* Cs$_2$InAlF$_6$ in Fm$\bar{3}$m, no. 225: r2SCAN cell volume per atom 18.3 Å3/atom